Computed values

We ran HSE06 + spin-orbit coupling on the interface of In0.125Al0.125Ga0.75N with AlGaN (Al content 6.25%) on a (0001) Al0.0625Ga0.9375N substrate (remark: this method failed a lab check: barrier for holes) and found that its valence-band edge of the first layer above that of the second layer is 0.141 eV.

When largely disordered ScTi on amorphous HfO2 with 7 O/nm² between them is calculated with r²SCAN (remark: a learned potential made the glass; this method failed its lab check), the effective work function (EWF) is 3.379 eV.

We ran r²SCAN+rVV10 on the I4/mmm TiGa3 (001)/P63mc InN (11-20) interface (remark: this method failed a lab check: work of separation) and found that its work of separation W_sep is 2.32 J/m2.

We ran r²SCAN with HSE06 band edges on TiRu/InP (001) (remark: this method failed its lab check) and found that its n-SBH is 0.29 eV and its p-SBH is 1.04 eV.

When In3Be in contact with amorphous Al2O3 is calculated with r²SCAN with HSE06 band edges (remark: a learned potential made the glass; doubtful), the p-SBH is 4.575 eV.

When PtSi/Si (001), with In segregated at the interface is calculated with r²SCAN with HSE06 band edges (remark: this method failed its lab check), the n-SBH is 0.78 eV and the p-SBH is 0.34 eV.

When Fd-3m La2Hf2O7(110) on P-4m2 CdZnTe2(100) [zincblende (110)] is calculated with r²SCAN+rVV10 with HSE06 band edges, the valence-band edge of the film above that of the substrate is -2.52 eV and the conduction-band edge of the film above that of the substrate is 1.85 eV.

When Ni2P/β-Ga2O3 (100) is calculated with r²SCAN with HSE06 band edges (remark: this method failed its lab check), the n-SBH is 0.47 eV and the p-SBH is 3.72 eV.